First-principles data

We ran r²SCAN on ordered Sr0.5Ca0.5MoO4 (space group No. 82) and found that its formation energy is -2.80 eV atom⁻¹. When NbRhAu (space group No. 107) is calculated with HSE06 (remark: doubtful: it includes the strain energy of another functional's geometry), the formation energy is -0.41 eV atom⁻¹. We ran PET-OMAD-S (machine-learned potential) on Mg2RhAu (space group No. 225) and found that its formation energy is -0.50 eV atom⁻¹. When TiV4Cr (space group C2/m) is calculated with optB88-vdW (remark: doubtful: it includes the strain energy of another functional's geometry), the formation energy is 0.02 eV atom⁻¹. When Ba3AsPO2Se6 (space group P3m1) is calculated with revTPSS (remark: doubtful: it includes the strain energy of another functional's geometry), the formation energy is -1.45 eV atom⁻¹. When K2HOBr (space group No. 11) is calculated with r²SCAN, the formation energy is -1.69 eV atom⁻¹. When B4AlSb3As2 (space group No. 44) is calculated with r²SCAN, the formation energy is 0.25 eV atom⁻¹. We ran LDA on ScNiAl4 (space group No. 11) (remark: doubtful: it includes the strain energy of another functional's geometry) and found that its formation energy is -0.54 eV atom⁻¹. We ran r2SCAN+SOC on In2Au2Sn (space group No. 11) (remark: doubtful: it includes the strain energy of another functional's geometry) and found that its formation energy is -0.23 eV atom⁻¹. We ran PBEsol on ordered Hf0.5Zr0.5N (space group No. 12) and found that its formation energy is -1.94 eV atom⁻¹. When MgPdGa (space group No. 62) is calculated with GAM (remark: doubtful: it includes the strain energy of another functional's geometry), the formation energy is -0.44 eV atom⁻¹. We ran r²SCAN on Cs2AgF5 (space group No. 123) and found that its formation energy is -2.17 eV atom⁻¹. We ran r2SCAN+SOC on TaNb2Si4Ge2 (space group No. 1) and found that its formation energy is -0.42 eV atom⁻¹. When Tl2CO3 (space group No. 12) is calculated with SevenNet-l3i5 (machine-learned potential), the formation energy is -1.17 eV atom⁻¹. When Tl2CO3 (C2/m) is measured, the formation enthalpy is -700 kJ/mol (298 K). We ran PET-OMat-S (machine-learned potential) on Sc4Pd4SnPb (space group No. 83) and found that its formation energy is -0.82 eV atom⁻¹. We ran PET-OMat-S (machine-learned potential) on ScRu2P2 (space group No. 139) and found that its formation energy is -0.95 eV atom⁻¹.